{"formula": "indium monophosphide", "sg": "F-43m, No. 216", "case": "N_P substitutional defect at a 30° Shockley partial with P core, Burgers vector 1/6⟨112⟩, line along ⟨110⟩, glide plane (111), core structure: glide set, with its core atoms paired along the line, one defect per 16.7 Å of line", "xc": "HSE06 on r²SCAN geometries", "remark": "the same calculation in r2SCAN missed its lab check in Si", "Eb to the dislocation (q = 0, Eb > 0 attractive) [eV]": 0.52}
{"formula": "beta-gallium sesquioxide", "sg": "C2/m, No. 12", "case": "(Ge_Ga–Mg_Ga) defect complex, charge +1, spin 1/2, on the Ga site with 4 O at a mean 1.84 Å and the Ga site with 6 O at a mean 2.00 Å, about C1 symmetry, nucleus: O with 3 Ga at 1.91 to 2.04 Å, 2.34 Å from the atom with the most spin", "xc": "HSE", "isotropic part of the ¹⁷O hyperfine tensor [MHz]": -71.2, "axial component of the ¹⁷O hyperfine tensor, (A∥ − A_iso)/2 [MHz]": -62.4, "¹⁷O NQCC [MHz]": -2.32, "EFG asymmetry parameter η": 0.15, "Voronoi atomic spin population ρ [electrons]": 0.380, "site-projected net spin of s character (PAW sphere) [electrons]": 0.011}
{"formula": "w-ZnS:Mg with Mg at 41.7% of cation sites", "case": "fully relaxed, single Zn28Mg20S48 SQS", "xc": "LDA", "remark": "not checked against measurements", "kt2 (electromechanical coupling) [%]": 1.9}
{"formula": "In-Ga-Zn oxide (amorphous, 5:1:6 metal atomic ratio)", "case": "In atom (with a share of the trapped electrons; neighbours O at 2.15, 2.17, 2.18, 2.22 and 2.29 Å; nearest metal In at 2.94 Å; 1.89 Å from the defect) at an O vacancy with one H 2.5 Å away (charge -1; as H on metal; the missing O was bonded to 2 In and 2 Zn; the metals nearest to the vacant site are In at 1.6 Å, In at 1.9 Å, In at 2.5 Å, Zn at 2.5 Å and Zn at 2.8 Å)", "xc": "r²SCAN ΔSCF", "remark": "not checked against measurements; a learned potential made the glass; it may ionize in a larger cell; metals trap two of the electrons, and in HSE06 such forms are almost never as stable as charge +1; includes a lasting rearrangement of the glass; without the cell's charged background, about 0.2 eV higher per unit of positive charge", "In 3d binding energy relative to the average for indium in the defect-free film [eV]": -0.52}
{"formula": "aluminium nitride", "case": "(Li_Al–Ti_Al) defect complex, q = 0, S = 1/2, approximate Cs symmetry", "xc": "r²SCAN on HSE06 geometries", "sum of Al atomic spin populations [electrons]": 0.00, "sum of Li atomic spin populations [electrons]": 0.02, "sum of N atomic spin populations [electrons]": 0.98, "sum of Ti atomic spin populations [electrons]": 0.00}
{"formula": "In-Zn-O in the amorphous phase (In:Zn at. ratio 1:5)", "case": "O atom (bonded to 4 Zn at 1.92 to 1.99 Å), non-defective cell, melt-quench realization 5", "xc": "r²SCAN with semicore states", "remark": "such values missed their lab check; a learned potential made the glass", "nuclear quadrupole coupling constant C_Q of ¹⁷O [MHz]": -1.40}
{"formula": "C vacancy with added 3 H near the interface of nitrided SiO2 on the polar faces of 4H-SiC", "case": "3.8 Å deep on the 4H-SiC side of interface 1, nitrided SiO2/Si-face 4H-SiC(0001)", "xc": "HSE", "remark": "one site in one model; this method missed its lab check", "Fermi contact coupling of 29Si at the atom carrying the most spin, charge state +2 [MHz]": -235.3}
{"formula": "gaseous BaI2", "case": "name: barium diiodide", "xc": "binary-encounter-Bethe (BEB) theory on G0W0 levels//ωB97X-D3(BJ)", "remark": "not checked against measurements; too low, as an outer core shell is left out", "electron-impact ionisation rate coefficient for Maxwellian electrons at kT = 2 eV [m³/s]": 1.9e-15, "electron-impact ionisation rate coefficient for Maxwellian electrons at kT = 3 eV [m³/s]": 1.1e-14, "electron-impact ionisation rate coefficient for Maxwellian electrons at kT = 5 eV [m³/s]": 5.2e-14, "electron-impact ionisation rate coefficient for Maxwellian electrons at kT = 10 eV [m³/s]": 1.9e-13}